1. KHSe3(100) surface (space group P-1, no. 2), 6.3 Å slab: DFT-LDA CBM depth below vacuum 3.78 eV
2. MgPt2Al(110) surface (space group P4/mmm, no. 123), 10.2 Å slab: HSE12s+SOC electronic density of states near the Fermi level (within about 0.2 eV) 0.321 states/eV per atom
3. UNi4In (space group F-43m, no. 216): OFR2 (remark: doubtful) spin polarization around the Fermi energy 27.24 %, maximum site-projected spin moment 0.802 μ_B
4. Mn2IrCo2PtAl2 (space group P-4m2, no. 115), Fe at the Co position (site 1 of 2), 1 of 8 replaced: DFT (PBEsol) electronic density of states near the Fermi level (within about 0.4 eV) 0.462 states/eV per atom, spin polarization around the Fermi energy 71.64 %, M_tot per cell 35.03 μ_B, maximum site-projected spin moment 3.142 μ_B
5. Hf2TiNbN4(11-20) surface (space group R3m, no. 160), 4.7 Å slab: HSE06 hybrid DFT (remark: doubtful: it includes the strain energy of another functional's geometry) E_surf 2.73 J m⁻²
6. Pb2SnS3(100) surface (space group Imm2, no. 44), 8.3 Å slab: HSE06 hybrid DFT CBM depth below vacuum 3.23 eV
7. MgHg2SSe2(110) surface (space group Cmc2_1, no. 36), 12.6 Å slab: HSE06 hybrid DFT E_surf 0.31 J m⁻²
8. Mg2BeCdS4 (space group R3m, no. 160), neutral antisite Mg on the Be sublattice (site 1 of 2), cell size N_atoms = 64: DD-r2SCANH calculated widest band gap in the vicinity of the Fermi level 4.038 eV, calculated highest occupied to lowest unoccupied eigenvalue gap 4.038 eV
9. BaPt2Ga2, (100) film, about 9 Å thick: DFT (PBEsol) a-axis lattice constant 4.444 Å, cell parameter along the b axis 10.35 Å, average nearest-neighbor distance ⟨d_NN⟩ 2.642 Å, out-of-plane distance between the outermost atoms 6.957 Å
10. V2Pd3 (space group Cmcm), (110) surface, 8.9 Å film: DFT (PBEsol) electronic density of states near the Fermi level (within about 0.2 eV) 1.365 states/eV per atom
11. InGaS2 (space group C2/c): r2SCAN meta-GGA a-axis lattice constant 9.923 Å, cell parameter along the b axis 8.234 Å, c-axis length 5.992 Å, crystal density 4.153 g/cm^3, average nearest-neighbor distance ⟨d_NN⟩ 2.450 Å, β angle of the conventional unit cell 125.7 degrees
12. RuMn3S6 (space group R-3, no. 148), Zn at the Mn position (site 1 of 2), 1 of 9 replaced: r2SCAN meta-GGA (remark: not the ground state) substitution energy E_sub 0.92 eV
13. YSiTe3 (space group P-31m, no. 162), ultrathin sheet, 2 monolayers: v2-sregTM CBM depth below vacuum 4.75 eV
14. La3PSe2 (space group Immm), (001) surface, 6.4 Å film: r2SCAN+SOC E_surf 0.81 J m⁻²
15. TiAlN (space group I-4m2): PBEsol+DMFT maximum dynamically screened moment of a d shell in the paramagnetic state 0.214 μ_B, largest equal-time local magnetic moment of any d shell 1.552 μ_B
16. YMoN3 (space group Ama2, no. 40), neutral missing Mo atom, cell size N_atoms = 30: r2SCAN+rVV10 M_tot per cell 2 μ_B, maximum site-projected spin moment 0.460 μ_B